r2SCAN+rVV10 predicts that the (0001) surface of Na2TiCl6 (P-31m) has an ionization potential (IP) of 8.28 eV.
r2SCAN predicts that Si: silicon with 2 Sn added and 3 Si removed, structure 9069bd has a ΔE vs. initial structure of -0.22 eV.
r2SCAN gives ScCo4B4 (I41/acd) a largest local moment of 0.60 Bohr magnetons and a magnetic polarization J of 0.32 T.
r2SCAN predicts that beta-calcium tetraborate has a crystal density of 3.35 g/cm3, an energy above the convex hull of competing phases of 6 meV per atom and a cohesive energy of 6.69 eV per atom.
r2SCAN predicts that monoclinic gallium oxide has an enthalpy of formation of -2.09 eV per atom. In the lab, it shows a formation enthalpy of -1089.1 kJ/mol (β, monoclinic).
r2SCAN predicts that CoGeAs (Pmn21) has a crystal density of 7.60 g/cm3, an energy above the convex hull of competing phases of 70 meV per atom, a cohesive energy of 3.93 eV per atom and an electronic density of states at the Fermi level N(E_F) of 0.30 per eV per atom.
r2SCAN+rVV10 predicts that Sc4O4SeS (P2/m) has an enthalpy of formation of -3.32 eV per atom.
VASP (PBE) predicts that the Si-polar (111) surface of zinc-blende SiC at −2% applied strain with CN at two-thirds of the sites and arsenic at the rest (remark: counted from the hydrogen-terminated face) has a surface stress change of -2.02 N/m.
r2SCAN predicts that Na5ICl4 (I4/m) has a total magnetic moment per atom of 0.00 μ_B/atom.
r2SCAN predicts that RbBe2F5 (P4132) has a computed E_g^dir of 8.08 eV.
r2SCAN predicts that ThUPt4 (P4/nmm) has a V/N of 20.4 Å^3/atom.
r2SCAN+rVV10 gives LiAcTe2 (P3m1) a V/N of 37.0 Å^3/atom.
HSE06 (33% exact exchange in cubic BN) defect energies in mass action predicts that diamond (C) doped with boron to 10^19 cm⁻³ at a growth temperature of 1700 °C has a log₁₀ of the valence-band hole concentration in cm⁻³ of 17.18 and a dopant supersaturation of -0.581 eV.
r2SCAN predicts that CdAlCl4 (P-1) has a high-frequency dielectric constant ε_∞ (r2SCAN) of 3.03.
r2SCAN predicts that LaDy3V4O16 (P-4m2) (remark: 4f moments left out) has a total magnetic moment per atom of 0.00 μ_B/atom.
rev-vdW-DF2 predicts that Cs7BiTe (Amm2) has a V/N of 63.3 Å^3/atom.